hybrid DFT (HSE06) gives interstitial C in BN [F-43m] (charge +1, 1 unpaired electron) (remark: from a small supercell, whose images affect the defect strongly) a nearest-neighbor C–N distance of 1.22 Å, a bond-stretching force constant k between C and its nearest N neighbor of 76.3 eV/Å², a radial distance R of the 2 nearest B atoms from C of 1.51 Å and a C–B stretching force constant for the 2 nearest B neighbors of 20.7 eV/Å².

harmonic transition-state theory on r2SCAN+rVV10//rev-vdW-DF2 predicts that CCHO* → HCO* + C* on Ru(0001) (remark: the same calculation in rev-vdW-DF2 missed its lab check on barriers) has a log10 k_fwd (s⁻¹) at 200 °C of 7.6, a log10 k_fwd (s⁻¹) at 300 °C of 8.5, a log10 k_fwd (s⁻¹) at 400 °C of 9.2 and a lg(k_rev/s⁻¹) at 300 °C, site-normalised, unit coverages of 6.5.

DFT (PBEsol) gives a periodic stack of TiO2 and ZrO2 (001) layers sharing one rutile lattice (3 and 1 cation planes in turn, stress-free, space group Imma, the ideal rutile cell's axes a ≤ b) (remark: not checked against measurements) a cell parameter a of 4.672 Å, a cell length b of 4.672 Å, a cell parameter along the c axis of 3.029 Å, a V_f.u. of 33.04 Å3 and a greatest deviation of any interaxial angle from 90° of 1.5 deg.

hybrid DFT (HSE06) gives an N vacancy near the interface of Si3N4 on Si(001) (1.6 Å into the amorphous Si3N4 from interface 2, at a site bonded to 3 Si) (remark: one site in one model; one charge is only metastable; the glass itself may hold the carrier; this method missed its lab check; includes rebonding) a configuration coordinate displacement ΔQ for the +1/-1 transition of 8.0 amu^½ Å.

r2SCAN on r2SCAN+rVV10 geometries gives the reaction Si-O + NH3 → Si-NH2 + H-O of one molecule with one Si-O bond in amorphous phase of MgSiO3 (at the bond with the lowest transition state found) (remark: barely checked against measurements; a learned potential made the glass; probably about 0.2 eV too low, to judge by coupled cluster on molecules; the search is unsure in glasses with a metal; the attacked bond doesn't fully break; a higher saddle may lie on the way; includes the molecule's move from another atom, where it may react more easily) an activation energy relative to the molecule's lowest-energy state next to the bond of 1.48 eV.

LAK on r2SCAN geometries gives an O atom (neighbours Ga at 1.85 Å (which has 4 O), Zn at 1.90 Å (4 O), Zn at 2.00 Å (4 O); 2.37 Å from the defect) at interstitial H (charge 0; as H on metal; nearest metals Zn at 1.9 Å, In at 2.0 Å, Ga at 2.6 Å, In at 2.9 Å and Zn at 3.0 Å) in amorphous In-Ga-Zn oxide (In:Ga:Zn = 3:1:2) (remark: a learned potential made the glass; the structure isn't a minimum in HSE06; this form is never the stable one in HSE06) a Fermi contact coupling A_iso of ¹⁷O of -25.7 MHz, an oxygen-17 principal hyperfine parameter A of smallest magnitude of -6.7 MHz, an intermediate-magnitude principal value of the ¹⁷O hyperfine tensor of -6.8 MHz and a principal value of A(¹⁷O) with the largest magnitude of -63.5 MHz.

PBEsol + Boltzmann transport gives L11 PtCu [R-3m] (remark: the same calculation in r2SCAN missed its lab check) a phonon-limited electrical resistivity along a at 373 K of 3.55 μΩ cm, a c-axis phonon-limited resistivity at 373 K of 5.70 μΩ cm and a phonon-limited electrical resistivity at 373 K, averaged over directions of 4.06 μΩ cm.

LAK + Landauer transport predicts that the (11-27) symmetric tilt grain boundary about the [1-100] axis in hcp Hf (remark: the same calculation in r2SCAN missed its lab check; may depend on the cell's size) has a RA product of 2.04 fΩ m², a mean electron reflectance of 52.9 % and a Landauer conductance divided by cross-sectional area of 0.2587 ×10¹⁵ S/m².

DFT (r2SCAN) gives Pb2Rh [#140] (r2SCAN structure) an areal ballistic conductance for transport normal to the (001) plane of 0.416 ×10¹⁵ S/m², an areal ballistic conductance for transport normal to the (100) plane of 0.513 ×10¹⁵ S/m², an areal ballistic conductance for transport normal to the (110) plane of 0.505 ×10¹⁵ S/m², an areal ballistic conductance for transport normal to the (101) plane of 0.459 ×10¹⁵ S/m² and an areal ballistic conductance for transport normal to the (111) plane of 0.464 ×10¹⁵ S/m².

RPBE//r2SCAN+rVV10 gives the reaction Hf(CH3COO)* + F* + CH3COOH(g) → Hf(CH3COO)2* + HF(g) at a top Hf atom (originally bonded to 6 F) on HfF4(100) (1.52 nm² cell) (remark: not checked against measurements) a ligand uptake energy (negative = exothermic) of 0.44 eV.

PBEsol ΔSCF on r2SCAN geometries predicts that an O atom (bonded to 4 Zr at 2.05 to 2.50 Å; 4.4 Å into the amorphous ZrO2 from the electrode's outer plane) in a stack of amorphous ZrO2 film with TiN(001) top and bottom electrodes (remark: atoms' shifts narrowly missed their lab check; one small model of the interface; the stack has a lower, rebuilt form; the shift's zero is unsure by a few tenths of an eV) has an O 1s core-level shift with respect to the mean binding energy in a-ZrO2 3–5.5 Å from the metal of -0.31 eV, an initial-state part of the O 1s XPS chemical shift, measured from the mean peak position 3–5.5 Å away from the metal in the amorphous ZrO2 of -0.19 eV and a final-state part of the O 1s CLS (vs. a-ZrO2 mean, 3–5.5 Å from the metal) of -0.12 eV.

DFT (PBEsol) gives polar orthorhombic (Pca21) Hf0.5Zr0.5O2 with Ti on 3.12% of the cation sites (stress-free, one quasi-random Zr16Hf15TiO64 cell) a mean static dielectric constant at fixed strain of 25.5, a low-frequency dielectric constant along [100], the long axis, at constant strain of 22.3, a static dielectric constant along b at fixed strain of 28.2 and a clamped static relative permittivity along the polar axis c of 26.0.

DFT (PBEsol) gives w-AlN:Gd with Gd at 16.7% of cation sites ((0001) film at -1% biaxial strain, one quasi-random Al40Gd8N48 cell) (remark: the same calculation in r2SCAN+rVV10 missed its lab check) a high-frequency dielectric constant perpendicular to the c axis of 5.28 and a high-frequency dielectric constant parallel to the c axis of 5.44.

ωB97X-D3(BJ) gives the transition state of the gas-phase protolysis WF6 + CH3OH → W(CH3O)F5 + HF (singlet path) a W-F distance (breaking bond) of 2.25 Å, a MBO of the breaking W–F bond of 0.43, a H-O distance (breaking bond) of 1.30 Å, a MBO of the breaking H–O bond of 0.32, an incipient W–O bond distance of 2.00 Å and a Mayer bond order of the incipient W···O bond of 0.84.

rev-vdW-DF2 predicts that nitrogen ingress at the (110) face of rhodium (1.6 N atoms/nm², from its most stable site on the surface to that up to 2.15 Å deep) has an overall energy barrier without zero-point correction of 0.93 eV, a ZPE correction to the activation energy of 0 eV and a prefactor of the rate constant at 300 °C of 4e+12 s⁻¹.

B2GP-PLYP-D3(BJ)//ωB97X-D3(BJ) predicts that the appearance of H⁺ from gaseous SnH3F under electron impact (co-products: SnH2F + 2 e⁻) (remark: not checked against measurements) has an E_th (thermochemical, 0 K) of 16.69 eV.